Computed values

LiLaSn2 [Cmcm]; r²SCAN; magnetic moment per atom: 0.0 μ_B/atom
CsMnI3 [P63/mmc]; r2SCAN+U; magnetic moment per atom: 0.0 μ_B/atom
NaTa3BS4 [Pm]; r²SCAN; magnetic moment per atom: 0.0 μ_B/atom
FeThI5Cl [P1]; r2SCAN+U (remark: the magnetic order is undecided); magnetic moment per atom: 0.5 μ_B/atom
KMn2P2 [I4/mmm]; r2SCAN+rVV10; magnetic moment per atom: 0.0 μ_B/atom
Fe9Ge3O16 [Pm]; r2SCAN+U; magnetic moment per atom: 0.0 μ_B/atom
NaSeCN [Pnma]; GGA-PBE; magnetic moment per atom: 0.0 μ_B/atom
LaLuCl6 [P312]; r2SCAN0; magnetic moment per atom: 0.0 μ_B/atom
KFeO3 [Fd-3m]; r2SCAN+U; magnetic moment per atom: 0.6 μ_B/atom
Fe2Ti2O7 [Cm]; r2SCAN+U; magnetic moment per atom: 0.0 μ_B/atom
RbBaLaWO6 [R3]; r²SCAN; magnetic moment per atom: 0.0 μ_B/atom
YInS2 [R-3m]; GGA-PBE; magnetic moment per atom: 0.0 μ_B/atom
LiB3C [Pnma]; r²SCAN; magnetic moment per atom: 0.0 μ_B/atom
Cs4I3Cl [P4/mmm]; r2SCAN+rVV10; magnetic moment per atom: 0.0 μ_B/atom
RbAgH2 [I-42d]; r²SCAN; magnetic moment per atom: 0.0 μ_B/atom
LiFeF3 [P1]; r²SCAN; magnetic moment per atom: 0.4 μ_B/atom
Be2Al2O5 [C2/m]; r2SCAN0; magnetic moment per atom: 0.0 μ_B/atom
AgCrOF2 [Pmma]; GGA-PBE; magnetic moment per atom: 0.0 μ_B/atom
NaAlSe2 [I4/mcm]; GGA-PBE; magnetic moment per atom: 0.0 μ_B/atom
Cs2BiInF6 [Fm-3m]; r²SCAN; magnetic moment per atom: 0.0 μ_B/atom
Y8Si3I8 [R-3m]; GGA-PBE; magnetic moment per atom: 0.0 μ_B/atom
SiS2 [Pna21]; HSE06+D3; magnetic moment per atom: 0.0 μ_B/atom
OsBe2B2 [Pa-3]; GGA-PBE; magnetic moment per atom: 0.0 μ_B/atom
SrLuMgInSe5 [Cmc2_1]; r2SCAN+rVV10; magnetic moment per atom: 0.0 μ_B/atom